Ir2Si3Te3 (space group R-3), (2-1-13) facet
functional: r²SCAN+D4
surface energy: 1.25 J/m2

VSCl (space group P2_1/m), (10-2) facet
functional: r²SCAN+rVV10
surface energy: 0.28 J/m2

CoPd5Si2 (space group P-1), (001) facet
functional: r2SCAN
surface energy: 1.60 J/m2

CoSi (space group P2_1/c), (10-2) facet, spin-unpolarized
functional: r2SCAN
surface energy: 1.97 J/m2

ScVO3 (space group R-3), (0001) facet
functional: r2SCAN
surface energy: 1.66 J/m2

Ta2Fe4AlSi (space group P4/mmm), (101) facet
functional: r2SCAN
surface energy: 2.75 J/m2

Tc2MnB (space group Cmcm), (023) surface
functional: r2SCAN
surface energy: 2.87 J/m2

Fe2CoIr3 (space group Cmmm), (511) facet
functional: r2SCAN
surface energy: 2.68 J/m2